{"formula": "isolated slab with 6 metal-atom layers built from bulk ferroelectric Pca21 ZrO₂ in the (010) orientation", "case": "polar axis c, 2×1 cell, bare, doped with 2 Al for Zr and 1 O vacancy per 54 Å² cell, dopants in the outermost cation layer", "xc": "r2SCAN+rVV10", "remark": "not checked against measurements; the k-mesh can miss a band edge", "ionization energy of the surface near the dopants [eV]": 7.45, "ionisation energy of the far face [eV]": 8.01, "electron affinity of the surface near the dopants [eV]": 3.41, "surface electron affinity on the side of the slab furthest from the dopant atoms [eV]": 3.97, "calculated electronic band gap (counting any surface states) [eV]": 4.04}
{"formula": "OH/Si(111) at 1 ML coverage (one OH on every topmost Si)", "case": "etch step (*Si)3Si(OH) + HF(g) + H2O(g) → (*Si)2SiF(OH) + *SiH + H2O(g) (HF breaking the Si-Si back bond, with H2O as the proton's relay), 1.15 nm² cell", "xc": "r2SCAN+rVV10", "remark": "not checked against measurements", "combined adsorption energy E_ads of both molecules in the pre-reaction complex (negative if favourable) [eV]": -1.79, "E(separated products) − E(separated reactants) [eV]": -0.85, "relative energy of the adsorbed product state (separated reactants = 0) [eV]": -1.44, "desorption energy E_des of the volatile product [eV]": 0.59}
{"formula": "nitrogen substituting for oxygen near the interface of amorphous SiO₂ on amorphous InGaZnO₄", "case": "1.3 Å into the amorphous InGaZnO4 from interface 1, at a site bonded to 1 Ga + 2 In", "xc": "HSE06", "remark": "one site in one model; this method missed its lab check", "one third of the trace of the 14N hyperfine tensor A, atom with the most spin, charge state +2 [MHz]": 42.4}
{"formula": "Ru(0001), with a quarter layer of O in hcp hollows (2×2)", "case": "band of the C-H stretch of CH3 bonded to N (the 3rd highest in wavenumber of 4 such; one mode per cell) at the reacting site after the step Hf(NMe2)4 → Hf(NMe2)3* + NMe2*, 1.0 nm² cell", "xc": "rev-vdW-DF2", "remark": "such values missed their lab check in r2SCAN+rVV10; the product may have lower forms", "band position (harmonic approximation) [cm⁻¹]": 2755}
{"formula": "amorphous indium zinc oxide with an atomic In:Zn ratio of 1:3", "case": "O atom (neighbours Zn at 1.85 Å (which has 4 O), Zn at 1.87 Å (4 O), Zn at 1.89 Å (4 O)), defect-free, quenched sample 6, 1 eV broadening, energy scale calibrated to ZnO's measured peak", "xc": "r2SCAN with half a core hole", "remark": "such values missed their lab check; a learned potential made the glass", "photon energy at which the O K-edge absorption cross section first reaches 0.25 Mb [eV]": 531.54, "O K-edge XAS centroid (528–548 eV) [eV]": 539.17, "O K-edge XAS peak position (1st of 3 peaks) [eV]": 534.2, "O K-edge XAS peak position (peak 2 of 3) [eV]": 536.4, "O K-edge absorption peak energy (3rd of 3 peaks) [eV]": 542.9}
{"formula": "CF₂ on GaAs(110) with every top Ga capped by one OH and every top As capped by one H", "case": "coverage 0.74 per nm², intact", "xc": "ωB97M-V//r2SCAN+rVV10", "remark": "not checked against measurements; the surface is metastable, as it has a lower form; at best metastable, as a reacted form is lower in r2SCAN+rVV10; a bond of the surface opens", "E_ad (negative values indicate attraction to the surface) [eV]": -0.92}
{"formula": "beta-silicon nitride", "sg": "P6₃/m, no. 176", "case": "rhodium interstitial, charge 0, spin 1/2, about C1 symmetry, nucleus: Si with 4 N at 1.74 to 1.76 Å, 2.52 Å from the atom with the most spin", "xc": "DD-PBE0 on HSE06 geometries", "N↑ − N↓ in the atom's Voronoi cell [electrons]": -0.007}
{"formula": "reaction H2* → 2 H* on Ru/Si-terminated CsCl-type RuSi(110) precovered with 8.2 Cl per nm²", "case": "0.97 nm² cell", "xc": "rev-vdW-DF2", "remark": "the layer has a lower arrangement that the search missed; the surface itself rearranges; the search may have missed a lower arrangement of the layer", "length of the breaking H-H bond at the TS [Å]": 1.21, "ν_imag of the transition state (magnitude, slab frozen) [cm⁻¹]": 509, "net QTAIM charge on the adsorbate in the transition state [e]": 0.03, "ZPVE correction to the forward barrier height [eV]": -0.08}
{"formula": "hydroxylated monoclinic ZrO₂(-111) surface (4.5 bridging OH/nm²)", "case": "N atom (in C4H13N2Si; bonded to 2 C and Si, and to Zr of the surface) of the adsorbed product of the step O-H* + SiH(NMe2)3 → O-SiH(NMe2)2* + HNMe2, coverage 0.75 per nm²", "xc": "HSE06 ΔSCF on r2SCAN+rVV10 geometries", "remark": "not checked against measurements; the product may have lower forms", "N 1s XPS chemical shift vs. gas-phase SiH[N(CH3)2]3 (N bonded to 2 C and Si) [eV]": 0.08}
{"formula": "C on Si's site with added H near the interface of nitrided SiO2 on 4H-SiC(11-20)", "case": "6.8 Å into the 4H-SiC from interface 1", "xc": "r2SCAN", "remark": "one site in one model; the passivant doesn't stay bonded at the defect; the same calculation in HSE06 missed its lab check", "E(+1/0) − E_V in terms of the 4H-SiC valence band edge [eV]": 1.12, "E(0/-1) − E_V in terms of the 4H-SiC valence band edge [eV]": 2.25}
{"formula": "gas-phase dissociation GaMe2Ph → GaMePh + CH3", "xc": "CCSD(T)//ωB97X-D3(BJ)", "remark": "not checked against measurements", "BDE at 0 K [eV]": 3.31}
{"formula": "NiF₂(110) slab", "case": "reaction Ni(OCH3)* + F* + CH3OH(g) → Ni(OCH3)2* + HF(g) at a top Ni atom (originally bonded to 5 F), 1.20 nm² cell", "xc": "RPBE//r2SCAN+rVV10", "remark": "not checked against measurements", "ligand uptake energy (negative = exothermic) [eV]": 0.55}
{"formula": "alpha-aluminium oxide", "case": "hafnium–fluorine complex (Hf_Al–F_O), charge -2", "xc": "r2SCAN", "q_Bader(Al) for one atom 1.9 Å from the defect center [e]": 2.00, "q_Bader(Al) for one atom 2.2 Å from the defect center [e]": 2.29, "q_Bader(O) for one atom 2.3 Å from the defect center [e]": -1.59, "q_Bader(Al) for one atom 2.5 Å from the defect center [e]": 2.02, "q_Bader(O) for one atom 2.5 Å from the defect center [e]": -1.62, "q_Bader(O) for one atom 2.6 Å from the defect center [e]": -1.62}
{"formula": "reactant-side complex (gas-phase protolysis, Hf(NH₂)I₃ + NH₃ → Hf(NH₂)₂I₂ + HI)", "case": "singlet", "xc": "ωB97X-D3(BJ)", "distance between the Hf and I atoms whose bond is broken in the reaction [Å]": 2.72, "MBO(Hf–I) for the bond broken during the reaction": 1.04, "distance between the H and N atoms whose bond is broken in the reaction [Å]": 1.02, "MBO(H–N) for the bond broken during the reaction": 0.97, "Hf-N internuclear distance for the bond formed in going from reactants to products [Å]": 2.39, "MBO(Hf–N) for the bond formed during the reaction": 0.38}
{"formula": "nickel monoaluminide (NiAl)", "sg": "Pm-3m, no. 221", "case": "vacancy-assisted cadmium migration, on Al's site, paired with a vacancy of Al", "xc": "optB86b-vdW on r2SCAN geometries", "remark": "the same calculation in r2SCAN missed its lab check; an upper bound", "E_a for diffusion at constant c_v [eV]": 1.70}
{"formula": "conversion of surface-bound cyclo[CCCHCHCHCH] to cyclo[CCCCHCHCH] by O adatoms, with OH* as co-product, on Rh(100)", "xc": "RPBE//rev-vdW-DF2", "remark": "not checked against measurements", "reaction energy at infinite separation of the adsorbed species [eV]": 1.06}
{"formula": "formation of [InCl₂]⁻ together with rearranged [NiPr₂]⁺ by electron impact on InCl₂(NiPr₂)(g)", "xc": "B2GP-PLYP-D3(BJ)//ωB97X-D3(BJ)", "remark": "not checked against measurements", "thermodynamic threshold (T = 0 K) [eV]": 3.75}
{"formula": "3C-SiC (F-43m) with Mg on 6.25% of the Si sites (3.0×10²¹ cm⁻³)", "case": "periodic array of neutral dopants, at the undoped r2SCAN lattice", "xc": "r2SCAN", "remark": "not checked against measurements", "mean linear strain ε_lin if the fixed-cell constraint were released [%]": 0.736, "fractional lattice constant change divided by dopant number density [Å³]": 2.44, "calculated ΔE_g from dopant-induced strain only [eV]": 0.014}
{"formula": "Be and Ti co-doped wurtzite GaN (4.17% and 4.17% of cation sites, respectively)", "case": "stress-free, one quasi-random Ga44Be2Ti2N48 cell, uniform polarization reversal through the layered hexagonal structure", "xc": "PBEsol", "remark": "not checked against measurements", "polarisation switching barrier [meV per formula unit]": 413.7, "total energy change on polarization reversal with the dopant configuration frozen [meV per formula unit]": -0.7, "c-axis spontaneous polarization, half the polarization change on switching [μC/cm²]": 134.2}
{"formula": "3C-silicon carbide", "sg": "F-43m, no. 216", "case": "silver incorporated on the silicon sublattice, 3C polytype, charge -1, spin 1, about C3v symmetry", "xc": "r2SCAN on HSE06 geometries", "net unpaired spin on all silver atoms combined [electrons]": 0.33, "net unpaired spin on all carbon atoms combined [electrons]": 1.54, "net unpaired spin on all silicon atoms combined [electrons]": 0.13}
{"formula": "adsorbed In2 cluster on the basal plane of monolayer 1T-PtSe₂", "case": "lowest flat-lying form", "xc": "r2SCAN+rVV10", "closest In···In contact within the cluster [Å]": 3.46, "nearest-neighbour distance to surface Se [Å]": 2.92, "q_B(cluster) [e]": 1.05, "net spin magnetization of the cluster by Hirshfeld partitioning [μB]": 0.2, "binding energy of the cluster to the surface, relative to the free cluster in the same frozen geometry (positive if bound) [eV]": 2.41}
{"formula": "the reaction SiIOCH(CH3)2* → CH3CH(CH3)O* + SiI* on Si/Ti-terminated C54-TiSi2(131) (axes a < b < c)", "xc": "rev-vdW-DF2", "remark": "this method missed its lab check", "barrier height from the adsorbed reactant to the transition state [eV]": 0.39}
{"formula": "amorphous In-Ga-Zn oxide (In:Ga:Zn = 3:1:1)", "case": "Zn atom (neighbours O at 1.92, 1.93 and 1.98 Å; H at 1.75 Å; nearest metal Ga at 2.96 Å; 1.75 Å from the defect) at an O vacancy holding two H (charge 0; as two H on metals; the missing O was bonded to 4 In; nearest metals In at 2.1 Å, In at 2.2 Å, In at 2.4 Å, In at 2.6 Å and In at 3.8 Å)", "xc": "LAK ΔSCF on r2SCAN geometries", "remark": "not checked against measurements; a learned potential made the glass; the structure isn't a minimum in HSE06", "core-electron binding energy shift ΔCEBE of Zn 2p from the Zn mean in the defect-free film [eV]": 0.02}
{"formula": "amorphous multicomponent oxide with In, Ga and Zn cations in a mole ratio of 4:1:1", "case": "In atom (bonded to 6 O; 3.91 Å from the defect) at an O vacancy holding one H (charge -1; as H on metal; the missing O was bonded to 2 In, 1 Ga and 1 Zn; nearest metals In at 1.7 Å, Ga at 1.8 Å, Zn at 2.3 Å, In at 2.5 Å and Zn at 3.8 Å)", "xc": "LAK on r2SCAN geometries", "remark": "such values missed their lab check, which had only other elements; a learned potential made the glass; metals trap two of the electrons, and in HSE06 such forms are almost never as stable as charge +1", "nuclear quadrupole interaction constant C_Q(¹¹⁵In) [MHz]": -90}
{"formula": "gaseous Sb(SiH3)", "case": "name: (silyl)antimony", "xc": "G0W0@ωB97X-D3(BJ)//ωB97X-D3(BJ)", "remark": "not checked against measurements", "binding energy of occupied level 7, counted from the highest, with levels of like energy grouped [eV]": 18.2, "binding energy of occupied level 8, counted from the highest, with levels of like energy grouped [eV]": 18.7}
{"formula": "amorphous multicomponent oxide with In, Ga and Zn cations in a mole ratio of 1:4:1", "case": "Ga atom (bonded to 4 O at 1.81 to 1.87 Å) (the 2nd highest in coupling of 3 such), defect-free, quenched sample 6", "xc": "r2SCAN with semicore states", "remark": "such values missed their lab check; a learned potential made the glass; the sign means little, as η is near 1", "⁷¹Ga quadrupole coupling constant (C_Q) [MHz]": -12.2}
{"formula": "amorphous gallium zinc oxide with an atomic Ga:Zn ratio of 1:5", "case": "Zn atom (with a share of the trapped electrons; neighbours O at 1.96, 2.05 and 2.19 Å; nearest metal Zn at 2.64 Å; 1.65 Å from the defect) at an O vacancy (charge 0; the missing O was bonded to 4 Zn; nearest metals Zn at 1.6 Å, Zn at 1.7 Å, Zn at 1.7 Å, Zn at 2.0 Å and Zn at 3.1 Å)", "xc": "HSE06 on r2SCAN geometries", "remark": "such values missed their lab check; a learned potential made the glass", "nuclear quadrupole coupling constant C_Q of ⁶⁷Zn [MHz]": 19.9, "η_Q": 0.72}
{"formula": "P-4m2 phase of Si₃Ge with gallium substituted for 1.56% of its germanium atoms (1.9×10²⁰ dopants per cm³)", "case": "ordered alloy, periodic array of neutral dopants, at the undoped r2SCAN lattice, no spin-orbit coupling", "xc": "r2SCAN", "remark": "the same calculation in HSE06 missed its lab check", "optical effective mass of holes m*_opt [m₀]": 0.318, "unscreened free-carrier plasma energy [eV]": 0.903}
{"formula": "gallium(III) phosphide (GaP)", "sg": "F-43m, no. 216", "case": "Te_P at the Ga-core Lomer edge dislocation, Burgers vector 1/2⟨110⟩, line along ⟨110⟩, glide plane (001), core structure: 5/7 ring, one defect per 15.4 Å of line", "xc": "dielectric-dependent r2SCAN hybrid on r2SCAN geometries", "remark": "the same calculation in r2SCAN missed its lab check in Si; includes the potential of a charged line, which depends on the cell; the crystal between the cell's cores is strongly sheared", "dislocation binding energy of the defect with charge +1, positive if attractive [eV]": 1.34}
{"formula": "hexagonal La2O3", "sg": "P-3m1", "case": "Al on La's site next to a vacancy of O, charge -1, spin 1/2, on the O site with 4 La at a mean 2.39 Å, about Cs symmetry, nucleus: La with 6 O at 2.35 to 2.86 Å, 3.83 Å from the atom with the most spin", "xc": "r2SCAN on HSE06 geometries", "remark": "hardly checked against measurements for such a metal; the orbital term is left out, and may be large; the isotropic part lacks core polarization", "¹³⁹La isotropic hyperfine coupling constant [MHz]": 133, "¹³⁹La dipolar hyperfine term A_dip (A∥ = A_iso + 2A_dip) [MHz]": 5.53}
{"formula": "monoclinic hafnium dioxide", "sg": "P2₁/c, no. 14", "case": "sulfur–niobium complex (S_O–Nb_Hf), charge 0, spin 1/2, on the O site with 3 Hf at a mean 2.08 Å, about C1 symmetry, nucleus: O with 1 Nb at 2.11 Å and 3 Hf at 2.15 to 2.24 Å, 2.11 Å from the atom with the most spin, the lower in isotropic coupling's size of 2 such", "xc": "DD-PBE0 on HSE06 geometries", "¹⁷O A_iso [MHz]": -0.49, "axial component of the ¹⁷O hyperfine tensor, (A∥ − A_iso)/2 [MHz]": -3.00, "¹⁷O quadrupolar coupling constant C_Q [MHz]": 1.00, "N↑ − N↓ in the atom's Voronoi cell [electrons]": 0.022}
{"formula": "the gas-phase oxidative addition Rh(C2H4)(acac) + CH3OH → RhH(C2H4)(CH3O)(acac)", "case": "acac: acetylacetonate", "xc": "ωB97X-D3(BJ)", "partial charge on the product's rhodium atom (Hirshfeld scheme) [e]": 0.48}